{"compound": "L12 MnNi3", "space_group": "Pm-3m", "system": "Mg substituting for Mn, 25% Mg", "method": "PBEsol", "electronic DOS in a window of about ±0.4 eV centered on the Fermi energy [states/eV per atom]": 1.201, "spin polarisation in the vicinity of the Fermi level [%]": 8.60, "net spin magnetic moment per cell [μ_B]": 14.56, "maximum atom-resolved spin moment [μ_B]": 3.026}
{"compound": "rhombohedral NpB2C", "space_group": "R-3m", "system": "S_{B}, 1-in-12 replacement", "method": "PBEsol", "electronic DOS in a window of about ±0.4 eV centered on the Fermi energy [states/eV per atom]": 1.317, "spin polarisation in the vicinity of the Fermi level [%]": 67.59, "net spin magnetic moment per cell [μ_B]": 19.05, "maximum atom-resolved spin moment [μ_B]": 2.897}
{"compound": "tetragonal Ca2MnPd3As4", "space_group": "P-4m2", "system": "Mn_{Pd}× (4-fold site), 30-atom supercell", "method": "r²SCAN+rVV10", "electronic DOS in a window of about ±0.4 eV centered on the Fermi energy [states/eV per atom]": 0.311, "spin polarisation in the vicinity of the Fermi level [%]": 5.95, "net spin magnetic moment per cell [μ_B]": 16.81, "maximum atom-resolved spin moment [μ_B]": 4.181}
{"compound": "NaCl-type scandium monosulphide", "system": "Mn_{Sc}, 1-in-16 replacement", "method": "r2SCAN", "electronic DOS in a window of about ±0.4 eV centered on the Fermi energy [states/eV per atom]": 0.508, "spin polarisation in the vicinity of the Fermi level [%]": -4.88, "net spin magnetic moment per cell [μ_B]": 4.524, "maximum atom-resolved spin moment [μ_B]": 4.310}
{"compound": "FeCo2NiSe6", "space_group": "R3", "system": "neutral Se vacancy (site 2 of 2), 30-atom cell", "method": "PBEsol", "electronic DOS in a window of about ±0.4 eV centered on the Fermi energy [states/eV per atom]": 0.763, "spin polarisation in the vicinity of the Fermi level [%]": -5.28, "net spin magnetic moment per cell [μ_B]": 2.226, "maximum atom-resolved spin moment [μ_B]": 1.315}
{"compound": "trigonal La3Co2In4", "space_group": "P3", "system": "Va_{La}×, 27-atom supercell", "method": "HSE06", "electronic DOS in a window of about ±0.4 eV centered on the Fermi energy [states/eV per atom]": 0.343, "spin polarisation in the vicinity of the Fermi level [%]": -9.31, "net spin magnetic moment per cell [μ_B]": 7.814, "maximum atom-resolved spin moment [μ_B]": 2.014}
{"compound": "tetragonal Ru6IrAg", "space_group": "P4/mmm", "system": "O_{i}×, 32-atom supercell", "method": "TM", "electronic DOS in a window of about ±0.4 eV centered on the Fermi energy [states/eV per atom]": 1.102}
{"compound": "monoclinic CaCu2Sb2O4Se2", "space_group": "C2/m", "system": "Ge_{Sb}, 1-in-8 replacement", "method": "HSE06+D3(BJ)", "electronic DOS in a window of about ±0.4 eV centered on the Fermi energy [states/eV per atom]": 0.202}
{"compound": "Ca5Y3S8", "space_group": "R-3m", "method": "HSE06", "electronic DOS in a window of about ±0.4 eV centered on the Fermi energy [states/eV per atom]": 0.231}
{"compound": "trigonal Ta3W2Mo2P7", "space_group": "P3m1", "system": "Va_{P}× (site 1 of 7), 42-atom supercell", "method": "MS-PBEl", "electronic DOS in a window of about ±0.4 eV centered on the Fermi energy [states/eV per atom]": 0.414}
{"compound": "MgAgCu2", "space_group": "I-4m2", "system": "neutral Cu vacancy (site 2 of 2), 32-atom cell", "method": "r2SCAN", "electronic DOS in a window of about ±0.4 eV centered on the Fermi energy [states/eV per atom]": 0.280}
{"compound": "hexagonal ordered Ta1.5Nb0.5CN", "space_group": "P-6m2", "system": "Va_{C}×, 32-atom supercell", "method": "PBEsol", "electronic DOS in a window of about ±0.4 eV centered on the Fermi energy [states/eV per atom]": 0.437}